According to LC-ωPBE-D3(BJ)/SMD//B3LYP-D4, the reaction Si(SiH₃)(OH)₂-SiH₃ + H₂F₃⁻ (Si-Si cleavage, aqueous, Si cluster model) (associative alternative to the lowest reaction path identified, at 1 M etchant with 3 more explicit waters) (remark: this method missed its lab check) has a ΔG‡ at 25 °C (maximum rise in G from the reactants or any prior minimum) of 81.0 kJ/mol. According to LC-ωPBE-D3(BJ)/SMD//B3LYP-D4, the aqueous cleavage of the Ge-H bond of Ge(GeH3)(OH)2-H (a cluster model of germanium) by HF (3 further explicit waters, etchant at 1 mol/L, associative path) (remark: this method missed its lab check; ωB97M-V's barriers for Ge and SiGe are far above those from measured etch rates) has a ΔG‡ at 25 °C (maximum rise in G from the reactants or any prior minimum) of 124.9 kJ/mol and a log10 of the per-bond transition state theory rate in s⁻¹ at 25 °C in 1 M etchant of -9.1. At the DLPNO-CCSD(T)/CBS//B3LYP-D4 plus ωB97M-V/SMD solvation level, nucleophilic cleavage of the Si–O bond in SiH₃-OH by aqueous F⁻ (3 additional explicit water molecules, 1 M etchant, associative mechanism) (remark: this method missed its lab check; rough, as its top isn't a saddle) shows a ΔG‡ at 25 °C (maximum rise in G from the reactants or any prior minimum) of 83.7 kJ/mol and a log10 of the per-bond transition state theory rate in s⁻¹ at 25 °C in 1 M etchant of -1.9. At the r2SCAN-D4/SMD//B3LYP-D4 level, the aqueous cleavage of the Si-Si bond of Si(OH)3-SiH3 (a cluster model of silicon) by HF with H3O⁺ (3 further explicit waters, etchant at 1 mol/L, its parts already together, associative path) (remark: this method missed its lab check) shows a ΔG‡ at 25 °C (maximum rise in G from the reactants or any prior minimum) of 98.8 kJ/mol and a log10(k_Eyring/s⁻¹) per bond at 25 °C with 1 mol/L pre-associated etchant of -4.5. According to LC-ωPBE-D3(BJ)/SMD//B3LYP-D4, the Ge-Si bond-breaking step in wet etching of SiGe (modeled by the Ge(OH)₃-SiH₃ cluster) by liquid water (3 additional explicit water molecules, pure water, associative mechanism) (remark: this method missed its lab check; ωB97M-V's barriers for Ge and SiGe are far above those from measured etch rates) has a ΔG‡ at 25 °C (maximum rise in G from the reactants or any prior minimum) of 181.9 kJ/mol and a log10 of the pseudo-first-order Eyring rate constant per bond in s⁻¹ at 25 °C in pure water of -19.1. According to r2SCAN-D4/SMD//B3LYP-D4, HF attack on SiH₂(OH)–OSiH₃ (molecular model of hydridosilsesquioxane) in water with cleavage of the Si–O bond (3 additional explicit water molecules, 1 M etchant, associative mechanism) (remark: this method missed its lab check) has a ΔG‡ at 25 °C (maximum rise in G from the reactants or any prior minimum) of 37.2 kJ/mol and a log10 of the per-bond transition state theory rate in s⁻¹ at 25 °C in 1 M etchant of 6.3. At the ωB97M-V/C-PCM//B3LYP-D4 level, the aqueous cleavage of the Si-Ge bond of Si(GeH3)(OH)2-GeH3 (a cluster model of SiGe) by two HF (3 further explicit waters, etchant at 1 mol/L, its parts already together, associative path) (remark: this method missed its lab check; ωB97M-V's barriers for Ge and SiGe are far above those from measured etch rates) shows a ΔG‡ at 25 °C (maximum rise in G from the reactants or any prior minimum) of 72.0 kJ/mol and a log10(k_Eyring/s⁻¹) per bond at 25 °C with 1 mol/L pre-associated etchant of 0.2. At the LC-ωPBE-D3(BJ)/SMD//B3LYP-D4 level, the aqueous cleavage of the Si-O bond of Si(OCH3)2(CH2OC(O)(CH2CH2CH3))-OCH3 by acid hydrolysis with H3O⁺ (3 additional explicit water molecules, 1 M etchant, associative mechanism) (remark: this method missed its lab check; probably too high, as the hydronium must stay beside the bond) shows a ΔG‡ at 25 °C (maximum rise in G from the reactants or any prior minimum) of 71.8 kJ/mol and a log10 of the per-bond transition state theory rate in s⁻¹ at 25 °C in 1 M etchant of 0.2.